When a pair made of a substitutional arsenic impurity and a single vacancy in diamond cubic silicon (charge 0, spin 1/2, about Cs symmetry, nucleus: Si with 3 Si at 2.34 Å, with the most spin) is calculated with hybrid DFT (HSE06), the ∫(ρ↑ − ρ↓) dV over the atom's Voronoi cell is 0.539 electrons, the s contribution to the site's PAW-sphere spin magnetisation is 0.038 electrons, the N_p↑ − N_p↓ in the atom's PAW sphere is 0.179 electrons and the d-orbital spin population in the atom's PAW sphere is -0.002 electrons.